- single V atom on free-standing monolayer 1H-MoSe2 with a single Mo vacancy: HSE06+rVV10 on r2SCAN+rVV10 geometries (remark: not checked against measurements; leaving the opening costs more) barrier to pass through the sheet from its deepest site 5.53 eV